First-principles data

Task: estimate the PBEsol result for neutral Cu at an interstitial site (Cu_i) in H4CoO2Br2 (C2/m) (27-atom supercell, elemental reference states).
Answer: defect formation energy 1.31 eV

Q: What does r2SCAN+SOC give for a substitutional Cu impurity at the Ag site (Cu_Ag) in AgTi2 (I4/mmm) (1 in every 9 substituted) (remark: doubtful: it includes the strain energy of another functional's geometry)?
A: The substitution energy is 0.02 eV.

Task: estimate the PBEsol+DMFT result for the (10-10) Ni2CoFe surface (P-3m1) (6.4 Å thin film).
Answer: largest lasting moment of a d shell in the paramagnet 2.460 μB and largest instantaneous moment of a d shell 2.716 μB

Task: estimate the AM05 result for Pd3Pt3Ge2Si (P-6) (remark: doubtful: it includes the strain energy of another functional's geometry).
Answer: energy of formation -0.57 eV/atom

Task: estimate the PBEsol result for a substitutional Sc impurity at the Ti site (Sc_Ti) (14-fold site) in Sn7Ti10 (P-31m) (1 in every 20 substituted).
Answer: density of states within about 0.4 eV of the Fermi level 0.904 states/eV per atom

Task: estimate the PBEsol result for Al2GaPAs2 (Immm).
Answer: density of states within about 0.2 eV of the Fermi level 0.408 states/eV per atom, shear modulus (Hill average) 36.00 GPa, Young's modulus (Hill average) 95.54 GPa, Poisson's ratio (Hill average) 0.327, longitudinal speed of sound in a polycrystal 5.410 km/s and transverse speed of sound in a polycrystal 2.742 km/s

Q: What does LDA give for a (110) thin film of In2Sc3Mg (t ≈ 8 Å, outermost In atoms replaced with Ga)?
A: The calculated band gap is 0.00 eV.

Q: What does HSE06 give for the (100) Na2RbSbO4 surface (I-42m) (8.9 Å thin film)?
A: The mean distance to the nearest neighbour is 2.095 Å, the distance between the film's outermost nuclei is 7.895 Å and the shortest distance between two atoms is 1.860 Å.

Task: estimate the r2SCAN result for the (10-10) NiRhP surface (P-62m) (10.2 Å thin film).
Answer: work function 4.95 eV

Q: What does HISS give for the (11-20) TlGeSbBr6 surface (P312) (7.1 Å thin film) (remark: doubtful: the cells may differ in a second way, such as a distortion that only some of them made, so their differences needn't come from the stated change)?
A: The calculated smallest direct gap is 3.585 eV.

Task: estimate the PBEsol result for a substitutional P impurity at the C site (P_C) (site 2 of 4) in Nb4Ta3C7 (R-3m) (P doping level: 14.3%).
Answer: density of states within about 0.4 eV of the Fermi level 0.369 states/eV per atom

Task: estimate the HSE06 result for the (10-10) PdZr6Te2 surface (P-62m) (13.3 Å thin film).
Answer: work function 3.73 eV

Q: What does mBEEF give for a substitutional In impurity at the Ta site (In_Ta) (7-fold site) in Ta3B4 (Immm) (In doping level: 16.7%)?
A: The density of states within about 0.4 eV of the Fermi level is 0.227 states/eV per atom.

Task: estimate the SevenNet-l3i5 (machine-learned potential) result for a substitutional O impurity at the F site (O_F) (next to 1 Na and 2 Y) in Y2LiNaF8 (Cmcm) (1 in every 16 substituted).
Answer: substitution energy 4.18 eV

Task: estimate the vdW-DF-C09 result for the (001) surface of Ti8In (I4/mmm) (3.9 Å film).
Answer: work function 3.20 eV

Task: estimate the LDA result for the (110) Ag2SiAs2 surface (I-42d) (7.2 Å thin film).
Answer: electron affinity 4.24 eV

Q: What does WC give for a substitutional Ag impurity at the In site (Ag_In) (12-fold site) in Sn3Au2In2 (I4mm) (1 in every 10 substituted) (remark: doubtful: it includes the strain energy of another functional's geometry)?
A: The substitution energy is 0.37 eV.

Task: estimate the PBEsol result for Y4In2O (P21/m).
Answer: density of states within about 0.4 eV of the Fermi level 0.707 states/eV per atom

Q: What does r2SCAN give for the (100) Cu2NiSi surface (I-4m2) (7.2 Å thin film)?
A: The calculated band gap is 0.00 eV.

Task: estimate the r2SCAN+D3(BJ) result for a substitutional Sb impurity at the S site (Sb_S) (site 1 of 4) in NbZrHf2S8 (P-3m1) (1 in every 24 substituted).
Answer: lattice constant a 3.588 Å, lattice constant c 23.43 Å, mean distance from the doped site to its 3 nearest neighbours 2.901 Å and change in volume per atom 0.333 %

Task: estimate the HSE06+D3(BJ) result for a two-dimensional crystal of SnAsSe3 (R3m) (2-layer).
Answer: calculated band gap 0.00 eV

Q: What does LDA give for SnZn2Pd4Ge (P4/mmm)?
A: The density of states within about 0.4 eV of the Fermi level is 0.380 states/eV per atom.

Q: What does AM05 give for the (010) ordered In0.5Al0.5N surface (Pna21) (6.6 Å thin film) (remark: doubtful: it includes the strain energy of another functional's geometry)?
A: The surface energy is 1.88 J/m2.

Q: What does PBEsol give for RhIn2 (I4/mcm)?
A: The lowest optical phonon at the zone centre (negative if imaginary) is 74.08 cm⁻¹.

Task: estimate the r2SCAN result for a neutral Se vacancy (V_Se) (site 2 of 3) in ordered ZnS0.625Se0.375 (R3m) (simulation box of 48 atoms).
Answer: mean outward shift of the defect site's first shell of neighbours -0.363 Å and largest shift of a host atom 0.668 Å

Task: estimate the rVV10 result for a two-dimensional crystal of Zr3Hf2S7Se3 (Cm) (2-layer).
Answer: electron affinity 5.32 eV

Q: What does r2SCAN give for a substitutional Fe impurity at the Ag site (Fe_Ag) in chalcopyrite InAgTe2 (1 in every 8 substituted)?
A: The net spin moment of the cell is 3.074 μB and the largest spin moment on one atom is 2.977 μB.

Task: estimate the rVV10 result for V2WMoTe8 (P3m1) (remark: doubtful: the moment doesn't fit the electron count, so bands are partly filled on this k-mesh).
Answer: largest spin moment on one atom 1.028 μB

Task: estimate the MACE-MPA-0+D3(BJ) (machine-learned potential) result for a substitutional Sn impurity at the Ti site (Sn_Ti) in 1T-TiS2 (P-3m1) (1 in every 9 substituted).
Answer: substitution energy 3.28 eV

Q: What does PBEsol give for a neutral Ir-on-Sc antisite in Sc3Ir2Ga3 (P31m) (24-atom cell, from the pure elements)?
A: The defect formation energy is 1.39 eV.

Task: estimate the r2SCAN+SOC result for TaWN2 (Pc).
Answer: density of states within about 0.4 eV of the Fermi level 0.347 states/eV per atom and energy of mixing from WN and TaN in the I41md structure -6.211 meV/atom

Q: What does r2SCAN give for the (100) Ni2Hf2Mg surface (P4/mbm) (10.8 Å thin film)?
A: The mean distance to the nearest neighbour is 2.595 Å, the distance between the film's outermost nuclei is 9.327 Å and the shortest distance between two atoms is 2.498 Å.